{"formula": "pristine W(110)", "case": "reaction [CH3O3S]* + MoCl5 → Cl* + [CH3O3S]MoCl4* at a full inhibitor layer of methanesulfonic acid (bound by MeSO3H → CH3SO3* + ½ H2; 6.1 per nm²), 1.48 nm² surface unit cell, gas-phase pressure of 10 Pa", "xc": "transition-state theory on r²SCAN+rVV10", "remark": "not checked against measurements; each molecule is taken to wait as the bound ion; from a constrained structure, not a true saddle; with estimated vibrations", "log10 of the reactive sticking coefficient at 400 °C": -24.4}
{"formula": "gas-phase abstraction Ru(dmbd)(CO)3 + H → Ru(CH3C(CH2)C(CH2)CH2)(CO)3 + H2", "case": "dmbd: 2,3-dimethylbutadiene", "xc": "transition-state theory with Eckart tunneling on ωB97M-V//ωB97X-D3(BJ)", "remark": "not checked against measurements", "log₁₀ reaction probability per collision (100 °C, high-pressure limit)": -6.6, "log₁₀ reaction probability per collision (200 °C, high-pressure limit)": -5.8, "log₁₀ reaction probability per collision (300 °C, high-pressure limit)": -5.2, "log₁₀ reaction probability per collision (400 °C, high-pressure limit)": -4.7}